r²SCAN run on amorphous In-Ga-Zn-O (In:Ga:Zn = 2:2:1), O atom (bonded to 1 In, 1 Ga and 1 Zn; 3.27 Å from the defect) at interstitial H (charge -1; as a hydroxyl; nearest metals Zn at 2.5 Å, In at 2.7 Å, Zn at 2.7 Å, In at 3.0 Å and Ga at 3.1 Å) (remark: such values missed their lab check; a learned potential made the glass; metals trap two of the electrons, and in HSE06 such forms are almost never as stable as charge +1) finished: ¹⁷O QCC (C_Q) = 3.01 MHz, quadrupole asymmetry parameter η = 0.47
r²SCAN run on amorphous InGaZnO4 of low density (4.75 g/cm³), O atom (bonded to 2 Ga and 1 Zn; 3.76 Å from the defect) at interstitial H (charge -1; as H on metal; nearest metals In at 1.7 Å, Zn at 3.2 Å, Ga at 3.4 Å, Ga at 3.7 Å and Zn at 3.8 Å) (remark: such values missed their lab check; a learned potential made the glass; usually not the lowest form at this charge) finished: ¹⁷O QCC (C_Q) = -4.42 MHz, quadrupole asymmetry parameter η = 0.82
r²SCAN run on a-InZnO (In:Zn = 1:2), O atom (bonded to 3 In and 2 Zn; 3.59 Å from the defect) at interstitial H (charge -1; as H on metal; nearest metals Zn at 1.6 Å, In at 2.3 Å, In at 2.5 Å, Zn at 2.8 Å and In at 3.1 Å) (remark: such values missed their lab check; a learned potential made the glass; the structure isn't a minimum in HSE06; usually not the lowest form at this charge; includes a lasting rearrangement of the glass) finished: ¹⁷O QCC (C_Q) = -1.72 MHz, quadrupole asymmetry parameter η = 0.56
r²SCAN run on amorphous In-Ga-Zn-O (In:Ga:Zn = 4:1:1), O atom (bonded to 3 In and 1 Zn; 3.67 Å from the defect) at interstitial H (charge -1; as a hydroxyl; nearest metals In at 2.4 Å, Zn at 2.6 Å, In at 2.8 Å, In at 2.8 Å and In at 3.1 Å) (remark: such values missed their lab check; a learned potential made the glass; metals trap two of the electrons, and in HSE06 such forms are almost never as stable as charge +1; includes a lasting rearrangement of the glass) finished: ¹⁷O QCC (C_Q) = 4.05 MHz, quadrupole asymmetry parameter η = 0.28
r²SCAN run on amorphous In-Ga-Zn oxide (In:Ga:Zn = 5:1:3), O atom (bonded to 1 In and 3 Zn; 3.45 Å from the defect) at an O vacancy holding two H (charge +2; as one H on metal and a hydroxyl; the missing O was bonded to 3 In and 1 Zn; nearest metals In at 2.0 Å, In at 2.5 Å, In at 2.6 Å, Zn at 2.6 Å and In at 3.6 Å) (remark: such values missed their lab check; a learned potential made the glass) finished: ¹⁷O QCC (C_Q) = 3.12 MHz, quadrupole asymmetry parameter η = 0.30
LAK on r2SCAN geometries run on amorphous In-Ga-Zn-O (In:Ga:Zn = 2:3:1), O atom (bonded to 2 Ga and 1 Zn; 2.83 Å from the defect) at interstitial H (charge -1; as H on metal; nearest metals Ga at 1.6 Å, Zn at 1.7 Å, Ga at 2.5 Å, Ga at 3.0 Å and In at 3.0 Å) (remark: such values missed their lab check; a learned potential made the glass; usually not the lowest form at this charge; includes a lasting rearrangement of the glass) finished: ¹⁷O QCC (C_Q) = 5.88 MHz
LAK on r2SCAN geometries run on amorphous In-Ga-Zn oxide (In:Ga:Zn = 1:3:2), O atom (bonded to 1 In, 1 Ga and 1 Zn; 2.98 Å from the defect) at interstitial H (charge +1; as a hydroxyl; nearest metals Ga at 2.4 Å, Zn at 2.6 Å, In at 2.6 Å, Ga at 2.7 Å and Zn at 2.9 Å) (remark: such values missed their lab check; a learned potential made the glass) finished: ¹⁷O QCC (C_Q) = 4.74 MHz
HSE06 on r2SCAN geometries run on amorphous In-Ga-Zn-O (In:Ga:Zn = 1:2:1), O atom (neighbours Ga at 1.82 Å (which has 4 O), Ga at 1.89 Å (5 O), In at 2.09 Å (5 O); 2.66 Å from the defect) at an O vacancy (charge 0; the missing O was bonded to 1 In, 2 Ga and 1 Zn; nearest metals Ga at 1.6 Å, In at 1.7 Å, Ga at 2.5 Å, Zn at 2.6 Å and In at 3.8 Å) (remark: such values missed their lab check; a learned potential made the glass) finished: ¹⁷O QCC (C_Q) = 6.09 MHz, quadrupole asymmetry parameter η = 0.33